Q: What does r2SCAN+rVV10 give for C24H24O2S6 (P-1)?
A: The bulk over shear modulus is 2.57, the longitudinal sound speed is 3.47 km/s, the transverse sound speed is 1.76 km/s, the mean sound speed is 1.97 km/s, the Debye temperature is 268 K and the minimum lattice thermal conductivity is 0.81 W/(m K).

Q: What does r2SCAN+rVV10 shifted to the HSE06 gap give for C11H14BCoF4 (Cc)?
A: The refractive index at long wavelengths is 1.71, the electronic permittivity is 2.94, the refractive index at 589 nm is 1.75, the birefringence at long wavelengths is 0.135, the birefringence at 589 nm is 0.173 and the Abbe number is 26.

Q: What does DFT-r2SCAN give for ScPd2ZnGa2 (P-3m1)?
A: The width of hyperbolic range is 0.00 eV and the mean interband ε2 from 800 to 2500 nm is 33.

Task: estimate the DFT-r2SCAN result for TaFe3 (Fm-3m).
Answer: states at Fermi level with spin-orbit coupling 0.59 per eV per atom and cohesive energy with spin-orbit coupling 5.35 eV/atom

Task: estimate the DFT-r2SCAN result for Pd6Cu2In (C2/m).
Answer: nearest neighbours (Pd–Cu) 2.63 Å and nearest neighbours (Pd–In) 2.68 Å

Task: estimate the DFT-r2SCAN result for Mg5Au2Bi2 (Cmce).
Answer: unscreened plasma energy of free electrons 3.53 eV, least unscreened plasma energy over polarisations 3.33 eV, lowest plasmon 11.48 eV, plasmonic quality −ε1/ε2 at 633 nm 0.38, sunlight absorbed by an opaque piece 32 % and daylight through a 10 nm film 16 %

Q: What does r2SCAN+rVV10 give for Rb2YbCdAs2 (P-4m2)?
A: The bulk over shear modulus is 1.87, the longitudinal sound speed is 2.97 km/s, the transverse sound speed is 1.66 km/s, the mean sound speed is 1.85 km/s, the Debye temperature is 176 K and the minimum lattice thermal conductivity is 0.36 W/(m K).

Task: estimate the DFT-r2SCAN result for Ti2Cu4Zn3 (P-3m1).
Answer: reflectance (450 nm) 42 %, reflectance (550 nm) 42 %, reflectance (633 nm) 47 % and reflectance (650 nm) 48 %